near-interfacial V_O in Si$_{0.75}$Ge$_{0.25}$(001)/SiO$_2$/HfO$_2$ (Si$_{0.75}$Ge$_{0.25}$ pseudomorphic to Si), 2.2 Å into the amorphous SiO2 from interface 1, the upper (001) face of Si0.75Ge0.25 against SiO2, at a site bonded to 2 Si | DFT (r2SCAN) (remark: one site in one model; one charge is only metastable; not converged with the cell's size; the same calculation in HSE06 missed its lab check) | transition level above valence band of Si0.75Ge0.25 (+2/+1) -1.44 eV | transition level above valence band of Si0.75Ge0.25 (+1/0) -1.32 eV
V_O near the SiO$_2$/Si$_{0.75}$Ge$_{0.25}$(110) interface, Si$_{0.75}$Ge$_{0.25}$ strained to Si, d = 5.5 Å from interface 2 into a-SiO$_2$, local coordination 2 × Si | hybrid DFT (HSE06) (remark: one site in one model; one charge is only metastable; this method missed its lab check) | transition level above valence band of Si0.75Ge0.25 (+1/0) -1.68 eV | transition level below conduction band of Si0.75Ge0.25 (+1/0) 2.58 eV | transition level above valence band of amorphous SiO2 (+1/0) 2.18 eV | transition level below conduction band of amorphous SiO2 (+1/0) 5.30 eV
a Ge vacancy near the interface of pseudomorphic Si0.75Ge0.25 on Si(001), 7.6 Å into the Si0.75Ge0.25 from interface 1, at a site bonded to 2 Ge + 2 Si | DFT (r2SCAN) (remark: one site in one model; one charge is only metastable; the same calculation in HSE06 missed its lab check) | transition level above valence band of Si0.75Ge0.25 (+2/+1) -0.27 eV | transition level above valence band of Si0.75Ge0.25 (+1/0) -0.17 eV